Calculated properties

With HSE06+SOC, we obtain for electrons in CsBa2Nb3O10 in P4/mmm a 300 K Seebeck coefficient when doped to 1e+18 carriers per cubic centimeter of -429 μV/K, a 300 K Seebeck coefficient when doped to 1e+19 carriers per cubic centimeter of -231 μV/K and a 300 K Seebeck coefficient when doped to 1e+20 carriers per cubic centimeter of -56 μV/K. With r2SCAN+SOC, we obtain for mobile holes (h⁺) in Ag$_{3}$Co(CN)$_{6}$ (silver hexacyanocobaltate) in P$\bar{3}$1m a 900 K Seebeck coefficient when doped to 1e+18 carriers per cubic centimeter of 790 μV/K, a 900 K Seebeck coefficient when doped to 1e+19 carriers per cubic centimeter of 592 μV/K, a 900 K Seebeck coefficient when doped to 1e+20 carriers per cubic centimeter of 394 μV/K and a 900 K Seebeck coefficient when doped to 1e+21 carriers per cubic centimeter of 202 μV/K.